Simulation summary

* 4H-GeC (space group P63mc), N substituting for C (site 2 of 2), under -2% of biaxial strain in the (0001) plane, 6.25% N: DFT (PBEsol) a 3.157 Å, unit-cell parameter c 10.63 Å, doped-site bond distance d_avg, averaged over the 4 nearest neighbours 1.995 Å, change in cell volume per atom 0.142 %
* W2MoSi6 (space group Fmmm), Zr_W defect, 1 in 6: DFT-LDA electronic DOS in a window of about ±0.4 eV centered on the Fermi energy 0.213 states/eV per atom